First-principles data

Task: estimate the TM result for W3MoCu2Al10 (P4/mmm) (+1% biaxial strain in the (001) plane, other dimensions held) (remark: doubtful: the average over energy may be far from the value at the Fermi level itself, and can even change the other way).
Answer: average DOS within approximately ±0.4 eV of the Fermi level 0.170 states/eV per atom

Task: estimate the r2SCAN result for tetragonal Sr2FeMoO6 (P4/mmm) (P4/mmm ordering, 33% unlike pairs).
Answer: average DOS within approximately ±0.4 eV of the Fermi level 0.235 states/eV per atom, spin polarization ratio near the Fermi energy -37.27 %, maximum site-projected spin moment 3.884 μB and configurational energy (Fm-3m ordering taken as zero) 42.19 meV per atom

Q: What does HSE06 give for orthorhombic Y7Ni2TeSe (Imm2) (-1% strain applied along the [001] axis) (remark: doubtful: the average over energy may be far from the value at the Fermi level itself, and can even change the other way)?
A: The average DOS within approximately ±0.4 eV of the Fermi level is 0.642 states/eV per atom.

Task: estimate the HSE06 result for monoclinic ZrPtNi3Pd (Cc).
Answer: average DOS within approximately ±0.4 eV of the Fermi level 0.538 states/eV per atom

Task: estimate the HSE06 result for monoclinic Au2InSeS2 (Cc).
Answer: average DOS within approximately ±0.4 eV of the Fermi level 0.150 states/eV per atom

Q: What does HSE06 give for Hf3Mo4N7 (C2/m) (on the lattice of Hf3V4N7)?
A: The average DOS within approximately ±0.4 eV of the Fermi level is 0.337 states/eV per atom.

Task: estimate the mBEEF result for VPdPt (Pmmm).
Answer: average DOS within approximately ±0.4 eV of the Fermi level 0.726 states/eV per atom

Task: estimate the SOGGA result for Ti2SSe3 (Pmm2) (remark: doubtful: the average over energy may be far from the value at the Fermi level itself, and can even change the other way).
Answer: average DOS within approximately ±0.4 eV of the Fermi level 0.550 states/eV per atom

Task: estimate the LDA result for orthorhombic LiAgCu4Ga2S8 (Amm2) (+2% (010) biaxial strain).
Answer: average DOS within approximately ±0.4 eV of the Fermi level 0.642 states/eV per atom

Task: estimate the rev-vdW-DF2 result for Hf5Se9Te (P3m1) (+2% biaxial strain in the (0001) plane).
Answer: average DOS within approximately ±0.4 eV of the Fermi level 0.191 states/eV per atom, strain energy 7.126 meV per atom and average in-plane normal stress (+ tensile, − compressive) 2.320 GPa

Task: estimate the EV93 result for Pd2TeSe3 (Pc) (+1.5% biaxial strain in the (010) plane).
Answer: average DOS within approximately ±0.4 eV of the Fermi level 0.575 states/eV per atom

Q: What does r2SCAN give for hexagonal V5Ge3 (P6_3/mcm) (+1% strain applied along the [1-100] axis) (remark: doubtful)?
A: The average DOS within approximately ±0.4 eV of the Fermi level is 0.693 states/eV per atom, the spin polarization ratio near the Fermi energy is 14.65 %, the maximum site-projected spin moment is 1.151 μB, the strain energy is 0.889 meV per atom and the σ (uniaxial, tension positive) is 2.333 GPa.

Task: estimate the PBEsol result for cubic HfCo2Ga (Fm-3m).
Answer: average DOS within approximately ±0.4 eV of the Fermi level 0.564 states/eV per atom, spin polarization ratio near the Fermi energy 28.70 %, maximum site-projected spin moment 0.536 μB, magnetocrystalline anisotropy energy (positive for an easy axis) 0.000 meV per atom, uniaxial magnetocrystalline anisotropy constant Ku (positive for easy axis) 0.000 MJ/m³ and orbital part of the moment on the most strongly magnetic element 0.022 μB

Task: estimate the r2SCAN result for Nb2SSeTe2 (P3m1) (+1% biaxial strain in the (0001) plane).
Answer: average DOS within approximately ±0.4 eV of the Fermi level 0.728 states/eV per atom

Q: What does LDA give for rhombohedral Mo6Al7 (R-3m)?
A: The average DOS within approximately ±0.4 eV of the Fermi level is 0.574 states/eV per atom.

Q: What does v2-sregTM give for Ge3Si6C5 (R3m)?
A: The average DOS within approximately ±0.4 eV of the Fermi level is 0.254 states/eV per atom.

Task: estimate the HISS+SOC result for tetragonal ordered Ba2Ir2GaSi0.5Ge0.5 (I4mm) (at the lattice parameters of Ca4Ir4Ga2SiGe).
Answer: average DOS within approximately ±0.4 eV of the Fermi level 0.434 states/eV per atom

Task: estimate the HISS result for rhombohedral MnPd2Al4 (R-3m) (ferromagnetic (10-10) sheets with alternating magnetization).
Answer: average DOS within approximately ±0.4 eV of the Fermi level 0.238 states/eV per atom and maximum site-projected spin moment 3.977 μB

Task: estimate the HSE06 result for monoclinic In5BP4Sb2 (Cm).
Answer: average DOS within approximately ±0.4 eV of the Fermi level 0.060 states/eV per atom

Task: estimate the r2SCAN result for trigonal Pb3FeNb2O9 (P-3m1) (at the lattice parameters of Ba3FeNb2O9) (remark: doubtful).
Answer: average DOS within approximately ±0.4 eV of the Fermi level 0.150 states/eV per atom

Q: What does r2SCAN give for tetragonal CeAsSb (P4/nmm) (remark: doubtful: the average over energy may be far from the value at the Fermi level itself, and can even change the other way)?
A: The average DOS within approximately ±0.4 eV of the Fermi level is 1.721 states/eV per atom.

Q: What does mBEEF give for monoclinic CrSb3Se6S2 (C2/m)?
A: The average DOS within approximately ±0.4 eV of the Fermi level is 0.292 states/eV per atom, the spin polarization ratio near the Fermi energy is -4.72 % and the maximum site-projected spin moment is 2.913 μB.

Task: estimate the BLYP result for Sn3Hg3Se5Te (P4mm).
Answer: average DOS within approximately ±0.4 eV of the Fermi level 0.288 states/eV per atom

Task: estimate the HSE06 result for tetragonal ordered TiAs0.125P0.375Sb0.5 (I4/mmm).
Answer: average DOS within approximately ±0.4 eV of the Fermi level 0.366 states/eV per atom